4H-SiC (space group P63mc), Si on C's site next to Ti on Si's site, 4H polytype, charge +3, spin 1/2, on the quasi-cubic site of C and the quasi-cubic site of Si, about Cs symmetry, nucleus: Si with 4 C at 1.81 to 1.93 Å, 1 Ti at 2.29 Å and 3 Si at 2.41 to 2.45 Å, part of the defect, 2.29 Å from the atom with the most spin by r2SCAN on HSE06 geometries (remark: the ground state is unsure; the isotropic part lacks core polarization) → isotropic ²⁹Si hyperfine coupling a 3.66 MHz, axial ²⁹Si hyperfine coupling b (A∥ = a + 2b) -0.89 MHz
diamond cubic Si (space group Fd-3m, #227), Te_{Si}–O_{i} center, charge +1, spin 1/2, about Cs symmetry, nucleus: Si with 4 Si at 2.35 to 2.36 Å, 3.63 Å from the atom with the most spin, mean of 2 alike by r2SCAN on HSE06 geometries (remark: probably depends on the cell's size; rough, as it's sensitive to the k-mesh; the isotropic part lacks core polarization) → isotropic ²⁹Si hyperfine coupling a -14.9 MHz, axial ²⁹Si hyperfine coupling b (A∥ = a + 2b) -0.63 MHz